According to r2SCAN, the (111) γ-surface point halfway along 1/6[11-2] in a random fcc Cu<sub>0.917</sub>Ge<sub>0.083</sub> alloy (without segregation) (remark: not checked against measurements) has a generalized stacking fault energy (GSFE) of 142 mJ/m². According to PBEsol on r2SCAN geometries, the (111) γ-surface point halfway along 1/6[11-2] in a random fcc Cu<sub>0.917</sub>Au<sub>0.083</sub> alloy (without segregation) (remark: not checked against measurements) has a generalized stacking fault energy (GSFE) of 170 mJ/m².